Calculated properties

At the MACE-MPA-0 (machine-learned potential) level, a neutral iridium-on-rhodium antisite in MgIrRhAl (space group F$\bar{4}$3m, No. 216) (relative to the pure elements, supercell of 32 atoms) shows a formation enthalpy of 0.31 eV.

According to HSE12s, the (10$\bar{1}$1) Pt$_{2}$Ag$_{3}$ surface (space group R$\bar{3}$m, No. 166) (7.2 Å thick) has a work function Φ of 4.65 eV.

At the r2SCAN+SOC level, a neutral aluminum-on-arsenic antisite (site 1 of 2) in In$_{2}$Al$_{2}$NAs$_{3}$ (space group Amm2, No. 38) (relative to the pure elements, supercell of 32 atoms) (remark: doubtful: it includes the strain energy of another functional's geometry) shows a formation enthalpy of 2.23 eV.

According to PBEsol, a cobalt-on-phosphorus substitution in CuPN$_{2}$ (space group I$\bar{4}$2d, No. 122) (substitution level 1/8) has a theoretical largest spacing between adjacent energy levels near the Fermi level of 1.486 eV and a theoretical energy separation between the highest filled and lowest empty states of 0.028 eV.

According to r2SCAN, a slab model of the (100) surface of SrPd$_{2}$P$_{4}$ (about 10 Å thick, orientation given in the ordered crystal's axes, with antimony in place of the outermost phosphorus) has a work function Φ of 4.01 eV.

At the PET-OMAD-S (machine-learned potential) level, the (101̄0) surface plane of Cu₄ScLa (space group P6/mmm, #191) (3.7 Å thick) shows an E$_{surf}$ of 1.55 J m⁻².

According to MACE-MPA-0+D3(BJ) (machine-learned potential), Cd₂SSeTe₆Zn₆ (space group Cm) has an aggregate shear-wave velocity V$_{S}$ of 1.832 km/s and a Debye temperature from elastic wave velocities of 201.3 K.

According to HSEsol+SOC, a sheet of BiSb2GaSe6 (space group Cm) (2 layers) (remark: doubtful) has a conduction band minimum below the vacuum level of 5.12 eV.

According to r2SCAN+SOC, a hafnium-on-calcium substitution (8-fold site) in Ca$_{4}$MgAg$_{5}$ (space group P4/mmm, No. 123) (substitution level 1/16) has a N(E) within ~0.4 eV of E$_{F}$ of 0.563 states/eV per atom.

According to PBEsol, a cobalt-on-iridium substitution in Hf$_{2}$MnIr (space group P4/mmm, No. 123) (substitution level 1/8) has a substitutional energy of 1.08 eV.

According to HISS, a neutral Pt vacancy (site 4 of 5) in MnPt14Pd (space group P4/mmm) (32-atom cell) (remark: doubtful) has a total magnetization of the cell of 24.65 μB.

At the r2SCAN level, Ti$_{3}$GaC (space group Cmmm, No. 65) shows a N(E) within ~0.4 eV of E$_{F}$ of 0.630 states/eV per atom.

At the r2SCAN level, a silicon-on-aluminum substitution in TiTa$_{2}$AlC$_{2}$ (space group P6$_{3}$/mmc, No. 194) (substitution level 1/8) shows an a-axis length of 3.080 Å, a c lattice constant of 18.74 Å, an average bond length at the dopant site (12 nearest neighbors) of 2.936 Å and a change in average atomic volume of -0.589 %.

At the LDA level, the (100) surface of PbSn4S5 (space group I4) (13.7 Å film) shows a VBM depth below vacuum of 4.56 eV.

At the HSE06 level, the (110) surface of Au5CuBi4 (space group I4) (12.1 Å film) (remark: doubtful: it includes the strain energy of another functional's geometry) shows an E$_{surf}$ of 0.42 J m⁻².

According to HSE06, a tin-on-gallium substitution (site 1 of 2) in In$_{3}$Ga$_{2}$Al$_{3}$As$_{8}$ (space group Cm, No. 8) (substitution level 1/6) (remark: doubtful) has a theoretical largest spacing between adjacent energy levels near the Fermi level of 0.436 eV.

At the r2SCAN+rVV10 level, a neutral missing magnesium atom in Mg$_{4}$AlNbO$_{8}$ (space group F$\bar{4}$3m, No. 216) (56 atoms/cell) shows a total magnetization of the cell of 2 μB and a highest spin moment of any atom of 0.482 μB.

At the SCAN+rVV10 level, ScHf2Si2 (space group P4/mbm) shows a N(E) within ~0.4 eV of E$_{F}$ of 0.757 states/eV per atom.

According to MACE-MPA-0 (machine-learned potential), NbCoGe (space group F-43m) has an average volume per atom of 15.8 Å3/atom.

At the LDA level, Sc$_{3}$ZnGa$_{2}$ (space group P4/mmm, No. 123) shows a N(E) within ~0.4 eV of E$_{F}$ of 0.601 states/eV per atom.

According to MACE-MPA-0 (machine-learned potential), YTiSi$_{2}$O$_{7}$ (space group C2, No. 5) has a Voigt–Reuss–Hill shear modulus of 51.29 GPa, an E$_{VRH}$ of 135.4 GPa and a Poisson's ratio (Voigt–Reuss–Hill average) of 0.320.

At the HSE06 level, a neutral missing oxygen atom in a sheet of AlOCl (relative to the pure elements, supercell of 24 atoms) (remark: doubtful: it includes the strain energy of another functional's geometry) shows a formation enthalpy of 6.74 eV.

According to PET-OMat-S (machine-learned potential), Ba$_{2}$GeTe$_{4}$ (space group P2$_{1}$/m, No. 11) has a Voigt–Reuss–Hill shear modulus of 7.81 GPa, an E$_{VRH}$ of 20.71 GPa, a maximum zone-centre vibrational frequency of the computational cell of 221.4 1/cm, a Poisson's ratio (Voigt–Reuss–Hill average) of 0.327, a longitudinal wave speed c$_{L}$ in a polycrystal of 2.428 km/s and an aggregate shear-wave velocity V$_{S}$ of 1.232 km/s.

At the r2SCAN level, a zinc-on-tungsten substitution in WO$_{3}$ (space group P$\bar{4}$2$_{1}$m, No. 113) (substitution level 1/8) (remark: doubtful) shows a substitutional energy of 11.20 eV.

At the OFR2 level, Mg$_{12}$AuIn$_{3}$ (space group P4/mmm, No. 123) shows a N(E) within ~0.4 eV of E$_{F}$ of 0.426 states/eV per atom.

At the HSEsol level, the (11$\bar{2}$0) Sc$_{2}$C surface (space group P$\bar{3}$m1, No. 164) (8.2 Å thick) shows a work function Φ of 2.99 eV.

At the PBEsol level, a slab model of the (100) surface of CaFe$_{2}$SiP (~8 Å thick, outermost Ca replaced by Y) (remark: doubtful: the cells may differ in a second way, such as a distortion that only some of them made, so their differences needn't come from the stated change) shows a magnetization M of 0.03 μB per atom.

At the r2SCAN+rVV10 level, the (11$\bar{2}$0) FrPbCO$_{3}$F surface (space group P$\bar{6}$m2, No. 187) (13.5 Å thick) (remark: doubtful: the cells may differ in a second way, such as a distortion that only some of them made, so their differences needn't come from the stated change) shows a theoretical E$_{g}$^dir of 3.811 eV.

At the PBEsol level, the (100) CaScSe$_{2}$ surface (space group P4/nmm, No. 129) (6.0 Å thick) shows a N(E) within ~0.2 eV of E$_{F}$ of 0.559 states/eV per atom.

At the HSE06 level, LiCdInTeSe$_{2}$ (space group P1, No. 1) shows a Debye temperature from elastic wave velocities of 186.3 K.

According to r2SCAN, the (10$\bar{1}$1) Ag$_{4}$In surface (space group R$\bar{3}$m, No. 166) (5.1 Å thick) has a N(E) within ~0.2 eV of E$_{F}$ of 0.299 states/eV per atom.

According to MACE-MPA-0 (machine-learned potential), Ti$_{2}$NbB$_{4}$ (space group Immm, No. 71) has an average volume per atom of 10.0 Å3/atom.